Simulation summary

[GGA-PBEsol] In4Al2PNSb4 (P-4m2), superlattice with a 2 + 2 repeat: electronic DOS in a window of about ±0.4 eV centered on the Fermi energy = 0.141 states/eV per atom
[PBE+rVV10L] AlPS2Se2 (P-4): harmonic mean of the directional hole effective masses = 0.941 m₀
[GGA-PBE] SrMgZnN2 (P2/c), superlattice with a 2 + 2 repeat: harmonic mean of the directional hole effective masses = 0.370 m₀
[GGA-PBEsol] Cd2ZnS2Te (Imm2) (remark: doubtful): harmonic mean of the directional hole effective masses = 0.167 m₀
[PBE+D3(BJ)] ZnSnO2 (P4/nmm), 2 + 2 superlattice: ΔH_f = -1.21 eV atom⁻¹
[PET-OMat-S+D3(BJ) (machine-learned potential)] Li2TaNbO6 (R3), superlattice with a 1 + 1 repeat: mean atomic volume = 10.6 Å3/atom
[GGA-PBEsol] SrFeO2 (P4/mmm): ΔH_f = -2.03 eV atom⁻¹
[r2SCAN+D3(BJ)] BiSbSe3, two-dimensional crystal, bilayer, 180° twist, Se on top of Sb (remark: doubtful): VBM depth below vacuum = 5.56 eV
[GGA-PBEsol] CoPd (P-6m2), superlattice with a 1 + 1 repeat: mean atomic volume = 12.8 Å3/atom
[DFT-LDA] SnSiO4 (F-43m): ΔH_f = -2.03 eV atom⁻¹
[GGA-PBE] IrNi2Cu3 (P3m1): density = 11.23 g/cm³, mean nearest-neighbour distance = 2.545 Å, lattice constant a = 2.606 Å, lattice constant c = 12.58 Å, average distance d_avg from Ni to the 12 nearest atoms = 2.577 Å
[GGA-PBEsol] LaGe2 (P6/mmm): ΔH_f = -0.70 eV atom⁻¹